DFT results

rev-vdW-DF2//r2SCAN+rVV10 gives the reaction OH* + BuSH → SBu* + H2O (BuSH = butanethiol) on a-HfO2 with a surface OH coverage of 6.7 per nm² (simulation cell cross-section 1.19 nm²) (remark: not checked against measurements; one patch of a glass that a learned potential made) a reaction energy (from the separated reactants to the adsorbed products) of -0.47 eV, a reaction energy (from the separated reactants to the separated products) of 0.90 eV and a desorption energy of the gaseous product of 1.37 eV.
rev-vdW-DF2//r2SCAN+rVV10 gives the reaction MoOCl4 → MoOCl3* + Cl* (dissociative adsorption) on bare Ru(0001) facet (periodic surface cell, 1.01 nm²) (remark: not checked against measurements) a reaction energy (from the separated reactants to the product, at the best site found) of -5.06 eV.
optB88-vdW//rev-vdW-DF2 gives the reaction Al(C2H5)3* + ScCp2Cl* → Al(C2H5)3Cl* + ScCp2* on Al/Sc-terminated Al3Sc(111) (remark: this method puts whole depositions too far uphill) a reaction energy (each species adsorbed separately) of 0.51 eV.
rev-vdW-DF2 predicts that the elementary step SiHCl* + * → SiH* + Cl* on Rh(111) (remark: not checked against measurements) has a reaction energy (each species adsorbed separately) of -0.50 eV.
rev-vdW-DF2 predicts that the reaction HI* → H* + I* on Mo(110) precovered with 6.2 I per nm² (1.12 nm² cell) (remark: not checked against measurements) has a reaction energy (each species adsorbed separately) of -2.12 eV.
r2SCAN+rVV10 gives the reaction O-H* + HfCp(NMe2)3 → O-Hf(C5H5)(NMe2)2* + HNMe2 (HfCp(NMe2)3 = (cyclopentadienyl)tris(dimethylamido)hafnium) at a full inhibitor layer of trimethoxy(phenyl)silane (bound by SiPh(OMe)3 + H* → SiC8H11O2* + CH4O; 2.1 per nm²) on amorphous SiO2 with 4.1 OH per nm² (1.45 nm² cell) (remark: not checked against measurements; one patch of a glass that a learned potential made; the slab has a lower form) a reaction energy (from the separated reactants to the adsorbed products) of -0.04 eV and a reaction energy (from the separated reactants to the separated products) of -0.22 eV.
RPBE//r2SCAN+rVV10 gives the etch step (*Si)3SiBr + Br2(g) → (*Si)2SiBr2 + *SiBr (Br2 breaking the Si-Si back bond) on Si(111), with one Br on each top Si atom (1.15 nm² cell) (remark: not checked against measurements; an adsorbed atom ends beneath the surface) a reaction energy (from the separated reactants to the product, at the best site found) of 4.31 eV.
RPBE//r2SCAN+rVV10 gives the etch step (*N)SiF3 + HF(g) + H2O(g) → *NH + H2O(g) + SiF4(g) (HF breaking the last Si-N back bond, with H2O as the proton's relay; once the site has reacted with 2 HF; the site also has a dative bond to *NH2) on amorphous Si3N4 with NH2 and NH surface densities of 4.3 and 4.3 nm⁻² (Si site with initial bond lengths Si–F 1.61, 1.61 and 1.63 Å, Si–N 1.72 and 2.15 Å, cleavage of the 1.72 Å bond, 1.16 nm² surface cell) (remark: not checked against measurements; its edge-sharing tetrahedra may be unusually reactive; one patch of a glass that a learned potential made; one site of one small amorphous model; the surface is metastable, as it has a lower form) a reaction energy (from the separated reactants to the separated products) of -1.09 eV, a reaction energy (from the separated reactants to the adsorbed products, before desorption) of -1.11 eV and a desorption energy of both gaseous products of 0.01 eV.
r2SCAN+rVV10//rev-vdW-DF2 predicts that N2H4* → 2 NH2* on NH-precovered Ir(111) (3.9 NH/nm²) (cell cross-section 1.03 nm^2) (remark: not checked against measurements; the layer has a lower arrangement that the search missed; the search may have missed a lower arrangement of the layer) has a reaction energy (each species adsorbed separately) of -0.97 eV.
r2SCAN+rVV10//rev-vdW-DF2 predicts that the elementary step Al(CH3)Cl* + * → Al(CH3)* + Cl* on Co(0001) (remark: this method puts whole depositions too far uphill) has a reaction energy (each species adsorbed separately) of -0.42 eV.
r2SCAN+rVV10//rev-vdW-DF2 gives cyclo[CH2CH2CH2CH2CH2CH2](ads) → cyclo[CH2CH2CH2CH2CH2CH](ads) + H(ads) on the mixed Ru/Si-terminated (110) surface of CsCl-structured RuSi (remark: not checked against measurements) a reaction energy (each species adsorbed separately) of 0.56 eV.
r2SCAN+rVV10 predicts that the reaction P (adatom) + Si (top layer) → P (top layer) + Si (adatom) (an adatom's exchange into the top layer) on clean (001) surface of silicon with 2×1 periodicity (periodic surface cell, 2.36 nm²) (remark: not checked against measurements; a bare dimer is flat rather than buckled in some state) has a reaction energy (to the product, at the best site found) of -0.36 eV.
rev-vdW-DF2 predicts that the reaction TaCp(CO)* → Ta(CO)* + (Cp)* on Al-terminated Al3Ta(110) (remark: this method puts whole depositions too far uphill) has a reaction energy (each species adsorbed separately) of 1.98 eV.
optB88-vdW//rev-vdW-DF2 predicts that the reaction CHC* → CH* + C* on Si-terminated TiSi(210) (axes b < c < a) (remark: not checked against measurements; the surface itself rearranges) has a reaction energy (each species adsorbed separately) of 0.47 eV.
rev-vdW-DF2//r2SCAN+rVV10 predicts that the reaction H2(g) + Cl* → H* + HCl(g) (exchange with a surface group; the two bonds swap partners) at a surface Ge atom next to Si on Cl-covered Si(001)-2×1 (2.36 nm² cell) (remark: not checked against measurements; other bonds change too) has a reaction energy (from the separated reactants to the separated products) of 0.56 eV, a reaction energy (from the separated reactants to the adsorbed products, before desorption) of 0.42 eV and a desorption energy of the gaseous product of 0.15 eV.
RPBE//rev-vdW-DF2 predicts that scission of Al(CH3)2ClF* into Al(CH3)2F* and Cl* on γ-TiAl(110) terminated by Al (remark: this method puts whole depositions too far uphill) has a reaction energy (each species adsorbed separately) of 0.41 eV.